According to DFT (r2SCAN), Fe4RuRh3 (Cmmm) has an E_form of -0.18 eV per atom.

At the BEEF-vdW level, NaK2Sb (P6_3/mmc) shows an E_form of -0.46 eV per atom.

At the DFT (r2SCAN) level, CoCs5Cl4F4 (Cmmm) shows an E_form of -2.35 eV per atom.

According to DFT (r2SCAN), VMn2O4 (C2/m) has an E_form of -2.27 eV per atom.

At the DFT (r2SCAN) level, Ba2RuO6B (P-42_1m) shows an E_form of -2.36 eV per atom.

At the DFT (r2SCAN) level, Al5AgPd2La2 (Ibam) shows an E_form of -0.70 eV per atom.

At the DFT (PBE) level, Al2Ni2MnY (P6/mmm) shows an E_form of -0.53 eV per atom.

At the r²SCAN+rVV10 level, chalcopyrite GaSb0.5As0.5 shows an E_form of -0.31 eV per atom.

At the DFT (r2SCAN) level, ordered Zr0.5Ti0.5Rh (Fm-3m) shows an E_form of -0.75 eV per atom.

At the DFT (r2SCAN) level, ScLaSe3 (Pnma) shows an E_form of -2.15 eV per atom.

At the DFT (LDA) level, SiO2 (silica) (I-42d) shows an E_form of -3.05 eV per atom. In experiments on SiO2 (alpha quartz, P3121), the formation enthalpy is -910.94 kJ/mol.

At the r²SCAN+rVV10 level, MgAgN (Fddd) shows an E_form of -0.24 eV per atom.

At the r²SCAN+rVV10 level, AlBe13 (Fm-3c) shows an E_form of 0.11 eV per atom.

At the r²SCAN+U level, Rb2NaMn3F12 (P-1) shows an E_form of -2.96 eV per atom.

At the DFT (PBE) level, Al2CdBeZr2 (Cmcm) shows an E_form of -0.29 eV per atom.

According to DFT (PBE), Ti3K2Se6 (P-31m) has an E_form of -1.22 eV per atom.